Calculated properties

| Compound | Space group | Method | Remark | Bulk over shear modulus | Longitudinal sound speed [km/s] | Transverse sound speed [km/s] | Mean sound speed [km/s] | Debye temperature [K] | Minimum lattice thermal conductivity [W/(m K)] |
|---|---|---|---|---|---|---|---|---|---|
| V2Mn12P7 | P-6, #174 | r2SCAN | metallic, and in good metals electrons carry most of the heat | 1.49 | 6.36 | 3.78 | 4.19 | 537 | 1.4 |
| LaNiAgGe2 | I-4m2, #119 | r2SCAN | metallic, and in good metals electrons carry most of the heat | 2.14 | 4.61 | 2.47 | 2.76 | 308 | 0.74 |
| Ag2BiGaS4 | Pmn21, #31 | r2SCAN | - | 3.59 | 3.45 | 1.56 | 1.76 | 181 | 0.44 |
| full-Heusler Na2TlSb | - | r²SCAN+rVV10 | - | 1.29 | 3.18 | 1.97 | 2.17 | 217 | 0.45 |
| Pd3SbAs | C2/m, #12 | r2SCAN | metallic, and in good metals electrons carry most of the heat | 3.90 | 3.96 | 1.73 | 1.95 | 222 | 0.60 |
| Fe5Rh | Cmmm, #65 | r2SCAN | metallic, and in good metals electrons carry most of the heat | 2.46 | 5.86 | 3.01 | 3.37 | 435 | 1.2 |
| NbPd6Cu | P4/mmm, #123 | r2SCAN | metallic, and in good metals electrons carry most of the heat | 2.84 | 5.04 | 2.47 | 2.77 | 336 | 0.92 |
| Ni3Pt2Si2 | C2/m, #12 | r2SCAN | metallic, and in good metals electrons carry most of the heat | 3.28 | 5.13 | 2.39 | 2.69 | 347 | 1.0 |